DFT results

formula, space group, system, functional, remark, result
AuIn2SnBi intermetallic, P3m1, -, SevenNet-l3i5 (machine-learned potential), -, cell volume per atom 28.2 A^3/atom
La4GeAs2, I-42d, "Si_Ge defect, 1 in 4", DFT-PBEsol, -, substitution energy E_sub 0.38 eV
Cu2HfAs2 (copper hafnium arsenide), P-3m1, -, DFT (r2SCAN), -, DOS within ~0.4 eV of EF 0.172 states/eV per atom
MgCrIn5, P4/mmm, "Cu substituting for Cr, 1 in 4", MS0, -, DOS within ~0.4 eV of EF 0.395 states/eV per atom; degree of spin polarisation around EF -1.13 %; net spin magnetic moment per cell 3.562 μ_B; maximum site-projected spin moment 3.607 μ_B
K3AuSe2 (potassium gold selenide), R-3c, "neutral v_K defect, 24-atom cell", r²SCAN0, "doubtful: the run may have ended in a false, metastable or unconverged electronic or spin state", computed largest gap near EF 3.219 eV; computed E_gap (HOMO-LUMO) 0.000 eV; maximum site-projected spin moment 0.158 μ_B
MgSnIn4Se8 (magnesium tin indium selenide), R3m, "neutral v_Se defect (next to 3 In and 1 Sn), 28-atom cell, from the pure elements", DFT (r2SCAN), -, formation energy 1.01 eV
CaHfCu4Al2 intermetallic, P-6m2, "neutral Ca_Hf defect, 32-atom cell, from the pure elements", DFT (r2SCAN), -, formation energy 1.07 eV
Na4BaAs2 (sodium barium arsenide), R-3m, "neutral Ba_Na defect (11-fold site), 28-atom cell", DFT (r2SCAN), -, average outward displacement of the defect's nearest neighbors 0.273 Å; displacement d_max of the most displaced host atom 0.957 Å
NiZnAl4 intermetallic, I41/amd, -, SevenNet-l3i5 (machine-learned potential), -, single-crystal elastic constant C44 34.00 GPa; ν (Hill average) 0.374; polycrystalline longitudinal sound velocity 5.574 km/s; polycrystalline transverse sound velocity 2.497 km/s; elastic Debye temperature θD 330.6 K
Pd2Ni3 intermetallic, R-3m, "(10-11) slab, 9.0 Å film", vdW-DF2, -, computed VBM–CBM gap 0.00 eV
SrB2PtO6, R-3, "Ga_B defect, 1 in 8", r²SCAN+rVV10, -, substitution energy E_sub 2.50 eV
Ti4Co3IrRh4 intermetallic, P2/c, -, hybrid DFT (HSE06), -, DOS within ~0.4 eV of EF 0.480 states/eV per atom
RbSnCl2I, P-1, -, DFT-PBEsol, -, cell volume per atom 35.5 A^3/atom
BaNiF6 (barium nickel fluoride), R-3m, -, HISS+SOC, -, computed minimum direct band gap 5.051 eV
Ca3MgIn intermetallic, Cmcm, "(001) slab, 10.9 Å film", DFT (r2SCAN), -, surface energy 0.62 J/m2
CoNiCu2, R3m, "(11-20) surface, 7.4 Å film", DFT (LDA), -, DOS within ~0.2 eV of EF 0.988 states/eV per atom; degree of spin polarisation around EF -63.52 %; maximum site-projected spin moment 1.796 μ_B
Ti3Ir2CuGaAl2, Amm2, "(010) slab, 6.2 Å film", PET-MAD-S 1.6 (machine-learned potential), -, surface energy 2.46 J/m2
NbVInC (niobium vanadium indium carbide), P-3m1, "Zr_Nb defect, 1 in 8", hybrid DFT (HSE06), -, DOS within ~0.4 eV of EF 0.396 states/eV per atom
Cd5CuZnSTe6, P1, far pair, hybrid DFT (HSE06), doubtful: it includes the strain energy of another functional's geometry, energy of the pair relative to the two isolated defects -0.065 eV
In2SbAsS6Se2, P1, -, DFT (r2SCAN), -, cell volume per atom 28.5 A^3/atom
ordered CdSe0.4Te0.6, Imm2, "(100) slab, 9.0 Å film", DFT-PBEsol, -, surface energy 0.28 J/m2
Ga4PAs3, P-4m2, "Te substituting for P, 1 in 4", DFT (r2SCAN), doubtful, substitution energy E_sub 1.38 eV
Y2Co12P7 (yttrium cobalt phosphide), P-6, "As_P defect (site 1 of 3), 1 in 14", r²SCAN+rVV10, doubtful: it includes the strain energy of another functional's geometry, substitution energy E_sub 1.09 eV
Y3NiZn2Al3 intermetallic, P-62m, "(10-10) slab, 12.0 Å film", HISS, -, WF 2.97 eV
UReB3, P63/mmc, "Zr substituting for U, 1 in 12", rMS-RPBEl, -, DOS within ~0.4 eV of EF 0.657 states/eV per atom
YInGaN3 (yttrium indium gallium nitride), -, "film, in (100) orientation,, about 11 Å thick (on the ordered crystal's own axes)", DFT-PBEsol, -, unit cell dimension a 5.389 Å; b lattice parameter 6.118 Å; average nearest-neighbor distance 1.987 Å; vertical height h between the lowest and highest atoms 9.094 Å
MnCoSb, Fm-3m, -, hybrid DFT (HSE06), -, DOS within ~0.4 eV of EF 0.325 states/eV per atom; degree of spin polarisation around EF 14.53 %; maximum site-projected spin moment 4.009 μ_B
Ca6Sn2O, Fm-3m, "(111) surface, 11.2 Å film", TASK, -, WF 2.80 eV
CoAl12 intermetallic, Im-3, -, MACE-MPA-0 (machine-learned potential), -, frequency of the lowest Γ-point optical mode (negative values denote imaginary frequencies) 103.7 cm^-1
RuAgCu2 intermetallic, -, "film, in (11-20) orientation,, about 8 Å thick", hybrid DFT (HSE06), -, computed VBM–CBM gap 0.00 eV
Heusler MnCo2Sn, -, "Ni_Co defect, 1 in 16", DFT (LDA), -, DOS within ~0.4 eV of EF 0.563 states/eV per atom; net spin magnetic moment per cell 40.41 μ_B; maximum site-projected spin moment 3.084 μ_B
Zr2PtPdGa2 intermetallic, P-6m2, "(11-20) slab, 11.2 Å film", DFT-PBEsol, -, DOS within ~0.2 eV of EF 0.649 states/eV per atom